Within DFT (r2SCAN), an In atom (bonded to 5 O; to 6 O without the defect; 2.82 Å from the defect) at an O vacancy (charge +2; the missing O was bonded to 3 In and 1 Ga; nearest metals Ga at 2.0 Å, In at 2.3 Å, In at 2.7 Å, In at 2.8 Å and In at 3.1 Å) in amorphous In-Ga-O with In:Ga = 3:1 (remark: such values missed their lab check, which had only other elements; a learned potential made the glass) is found to have a quadrupole coupling C_Q of ¹¹⁵In of -333 MHz and a field-gradient asymmetry η of 0.84.
Within LAK on r2SCAN geometries, an In atom (bonded to 6 O; 2.14 Å from the defect) at an O vacancy (charge 0; the missing O was bonded to 3 In; nearest metals In at 2.1 Å, In at 2.2 Å, In at 2.8 Å, In at 3.6 Å and In at 3.6 Å) in amorphous In-Ga-Zn oxide (In:Ga:Zn = 10:1:1) (remark: such values missed their lab check, which had only other elements; a learned potential made the glass; it may ionize in a larger cell; includes a lasting rearrangement of the glass) is found to have a quadrupole coupling C_Q of ¹¹⁵In of -255 MHz.
An In atom (bonded to 5 O at 2.08 to 2.18 Å) in amorphous In-Ga-O with In:Ga = 2:1 (defect-free, melt-quenched sample 3) was studied in HSE06 on r2SCAN geometries (remark: such values missed their lab check, which had only other elements; a learned potential made the glass), where its quadrupole coupling C_Q of ¹¹⁵In equals 237 MHz.
An In atom (bonded to 6 O; 3.44 Å from the defect) at an O vacancy holding two H (charge 0; as two H on metals; the missing O was bonded to 2 In and 2 Ga; nearest metals Ga at 1.6 Å, Ga at 1.9 Å, In at 2.9 Å, In at 3.4 Å and In at 3.5 Å) in amorphous In-Ga-Zn oxide (In:Ga:Zn = 3:2:1) was studied in DFT (r2SCAN) (remark: such values missed their lab check, which had only other elements; a learned potential made the glass; includes a lasting rearrangement of the glass), where its quadrupole coupling C_Q of ¹¹⁵In equals -116 MHz and its field-gradient asymmetry η equals 0.35.
An In atom (bonded to 6 O; to 5 O without the defect; 2.92 Å from the defect) at interstitial H (charge +1; as a hydroxyl; nearest metals Zn at 2.3 Å, Zn at 2.4 Å, In at 2.7 Å, Zn at 2.9 Å and In at 2.9 Å) in amorphous In-Zn oxide (In:Zn = 2:1) was studied in DFT (r2SCAN) (remark: such values missed their lab check, which had only other elements; a learned potential made the glass), where its quadrupole coupling C_Q of ¹¹⁵In equals -168 MHz and its field-gradient asymmetry η equals 0.67.
Within HSE06 on r2SCAN geometries, an In atom (neighbours O at 2.10, 2.11, 2.20 and 2.21 Å; H at 1.83 Å; nearest metal Zn at 3.18 Å; 1.83 Å from the defect) at two interstitial H from a split H2 (charge 0; as one H on metal and a hydroxyl; the metals nearest to either H are In at 1.8 Å, Zn at 2.3 Å, Zn at 2.4 Å, In at 2.8 Å and In at 2.8 Å) in amorphous In-Zn-O with In:Zn = 5:1 (remark: such values missed their lab check, which had only other elements; a learned potential made the glass) is found to have a quadrupole coupling C_Q of ¹¹⁵In of -281 MHz and a field-gradient asymmetry η of 0.19.
Within LAK on r2SCAN geometries, an In atom (bonded to 5 O; 3.81 Å from the defect) at interstitial H (charge -1; as H on metal; nearest metals Zn at 1.6 Å, In at 1.9 Å, In at 3.1 Å, In at 3.3 Å and Zn at 3.5 Å) in amorphous InGaZnO_x (In/Ga/Zn molar ratio 2/1/3) (remark: such values missed their lab check, which had only other elements; a learned potential made the glass; usually not the lowest form at this charge) is found to have a quadrupole coupling C_Q of ¹¹⁵In of 205 MHz.
An In atom (with a share of the trapped electrons; neighbours O at 2.16, 2.21, 2.24 and 2.25 Å; nearest metal Zn at 2.88 Å; 3.12 Å from the defect) at interstitial H (charge -1; as a hydroxyl; nearest metals Zn at 2.4 Å, Zn at 2.4 Å, In at 2.6 Å, In at 2.7 Å and Zn at 2.7 Å) in amorphous In-Zn oxide (In:Zn = 1:2) was studied in HSE06 on r2SCAN geometries (remark: such values missed their lab check, which had only other elements; a learned potential made the glass; it may ionize in a larger cell; metals trap two of the electrons, and in HSE06 such forms are almost never as stable as charge +1; includes a lasting rearrangement of the glass; the sign means little, as η is near 1), where its quadrupole coupling C_Q of ¹¹⁵In equals 266 MHz and its field-gradient asymmetry η equals 0.85.